Ce3ZrO8 [Pm-3m, cubic] | r2SCAN (remark: doubtful: the cell and its end members may not have kept one structure) | excess enthalpy over a mechanical mixture of Fm-3m CeO2 and Fm-3m ZrO2 34.06 meV per atom